Simulation summary

CaPt$_{2}$GaSi (100) surface (P4/nmm), 4.1 Å slab / r²SCAN+D3(BJ)-ATM (remark: doubtful) / average DOS within approximately ±0.2 eV of the Fermi level 0.493 states/eV per atom